First-principles data

## Cs₂HgSn₃Se₈ (space group P2₁2₁2₁)
vdW-DF3-opt2 results
formation enthalpy: -0.58 eV per atom

## sodium metaborate (NaBO₂) (space group R-3c)
GGA-PBEsol results
formation enthalpy: -2.29 eV per atom
experiment: formation enthalpy = -976 kJ/mol (trigonal, 298 K)

## Cr5Ge3 (space group I4/mcm)
r2SCAN0 results
formation enthalpy: -0.07 eV per atom

## InPS₄ (space group I-4)
rev-vdW-DF2 results
formation enthalpy: -0.39 eV per atom